The (100) surface of TiRh2Sn (I4/mmm, no. 139) (t_film = 4.1 Å) was studied in GGA-PBEsol, where its D(E) averaged from about 0.2 eV below to about 0.2 eV above EF equals 1.036 states/eV per atom. The (10-10) surface of YRh2Sn (P6_3/mmc, no. 194) (t_film = 7.7 Å) was studied in r²SCAN, where its mean nearest-neighbour (NN) spacing equals 2.639 angstrom, its slab thickness between the outermost nuclei equals 6.091 angstrom and its closest atom–atom distance equals 2.584 angstrom.